Simulation summary

formula	symmetry	system	theory	remark	result
one V atom on suspended single-layer 1H-MoS2 with a vacancy cluster of one Mo plus three nearest-neighbour S atoms, cut from the top face	-	-	r2SCAN+rVV10	this method missed its lab check	maximum binding energy over all sites, relative to the free atom (positive = bound) 6.40 eV; relative energy of the deepest site (zero: V atom in its bulk) -1.49 eV; energy of the most strongly bound site measured from the adatom state on the pristine sheet -3.96 eV
one Ga atom on free-standing monolayer 1H-WSe2 with two Se vacancies, one in each face and as close as they can be	-	-	RPBE on r2SCAN+rVV10 geometries	the same calculation in r2SCAN+rVV10 missed its lab check	maximum binding energy over all sites, relative to the free atom (positive = bound) 1.51 eV; energy of the transition state for crossing the sheet, with the free atom as zero 1.17 eV; energy of the most strongly bound site measured from the adatom state on the pristine sheet -1.33 eV; E_TS for penetration vs. adatom on the pristine sheet 1.36 eV
cubic iridium (Ir)	Fm-3m	Ti_Ir + C_i defect complex, supercell of 108 sites, pair distance 2.14 Å, 4 shared host neighbours, C with 5 neighbouring Ir	r2SCAN	not checked against measurements; the interaction reaches far, so further shells and periodic images may matter	E_b (positive if bound) 0.311 eV
one Cu adatom on freestanding perfect h-BN monolayer with the in-plane lattice expanded by 2% biaxially	-	-	rev-vdW-DF2 on r2SCAN+rVV10 geometries	the same calculation in r2SCAN+rVV10 missed its lab check	maximum binding energy over all sites, relative to the free atom (positive = bound) 0.38 eV; energy of the transition state for crossing the sheet, with the free atom as zero 5.93 eV